Calculated properties

Q: What does LDA give for the Ba₂SiO₂S₂ (010) surface (P2₁/m) (15.1 Å thick)?
A: The ionization energy is 5.61 eV.

Q: What does rev-vdW-DF2 give for the LiSnBr₃ (11-20) surface (R3c) (14.4 Å thick)?
A: The ionization energy is 6.61 eV.

Task: estimate the r²SCAN result for the In₅P₂As₂Sb (010) surface (Cm) (6.5 Å thick).
Answer: ionization energy 5.16 eV

Q: What does TASK give for a sheet of In2Ga4Te3S3 (remark: doubtful)?
A: The ionization energy is 5.84 eV.

Q: What does r²SCAN give for the RbKC₂ (010) surface (Pnma) (5.7 Å thick)?
A: The ionization energy is 3.45 eV.

Task: estimate the AM05 result for the ScIn₂GaN₄ (010) surface (C2/m) (6.4 Å thick).
Answer: ionization energy 4.39 eV

Q: What does LDA give for a sheet of HfZrS₃Se (C2/m) (3-layer-thick film)?
A: The ionization energy is 6.22 eV.

Q: What does HSE give for the SnGe₃Se₃Te (010) surface (Cm) (8.1 Å thick)?
A: The ionization energy is 5.16 eV.

Q: What does r2SCAN+D3(BJ) give for a sheet of WMoSSe3 (Pm) (1 layer) (remark: doubtful)?
A: The ionization energy is 5.71 eV.

Task: estimate the r²SCAN result for the Mg₂CdN₂ (110) surface (I4/mmm) (4.4 Å thick).
Answer: ionization energy 4.32 eV

Task: estimate the r²SCAN result for the Ga₄AlAs₅ (100) surface (Imm2) (8.1 Å thick).
Answer: ionization energy 5.30 eV

Q: What does r²SCAN give for the Pb₄CdS₅ (001) surface (Immm) (10.3 Å thick)?
A: The ionization energy is 4.38 eV.

Task: estimate the optB88-vdW result for the Ga₄AlP₃As₂ (11-20) surface (R3m) (3.9 Å thick).
Answer: ionization energy 5.74 eV

Task: estimate the HISS result for the BiSF (11-20) surface (P6₃mc) (6.0 Å thick).
Answer: ionization energy 6.67 eV

Q: What does HSE12s give for a sheet of InGaSe₂ (Pmma) (thickness 1 layer)?
A: The ionization energy is 6.36 eV.

Task: estimate the r²SCAN result for the Cs₂UO₄ (100) surface (I4/mmm) (8.7 Å thick).
Answer: ionization energy 3.67 eV

Task: estimate the r²SCAN result for the Cs₂Sb₂Al₂O₇ (10-11) surface (P-3m1) (8.7 Å thick).
Answer: ionization energy 4.62 eV

Q: What does rVV10 give for a sheet of InSb₃S₆ (Cmc2₁) (thickness 1 layer)?
A: The ionization energy is 6.02 eV.

Q: What does HSE give for the (110) surface of half-Heusler VRuSb (F-43m) (8.4 Å film)?
A: The ionization energy is 4.69 eV.

Q: What does BEEF-vdW give for a sheet of ZrSn₂Se₆ (R-3) (2-layer-thick film)?
A: The ionization energy is 6.37 eV.

Task: estimate the HSE06+D3 result for a sheet of WMoS₂Se₂ (C2/m) (3-layer-thick film) (remark: doubtful).
Answer: ionization energy 5.13 eV

Task: estimate the SOGGA result for the KMg₂Cd₂As₃ (11-20) surface (R-3m) (6.6 Å thick).
Answer: ionization energy 4.45 eV

Task: estimate the GGA-PBEsol result for the (010) surface of Ta2SnO6 (C2/m) (5.8 Å film).
Answer: ionization energy 5.80 eV

Task: estimate the GGA-PBEsol result for the MgSnGe₂O₆ (001) surface (C2/c) (10.7 Å thick).
Answer: ionization energy 5.95 eV